DFT results

DFT (PBE) predicts that YAlGe [Cmcm, orthorhombic] has a density of states within about 0.2 eV of the Fermi level of 0.260 states/eV per atom.
PET-OMat-S (machine-learned potential) predicts that a neutral hydrogen-site vacancy (4-fold site) in LaScH₄ [R-3m, rhombohedral] (24-atom supercell, elemental reference states) has a formation energy of 1.2 eV.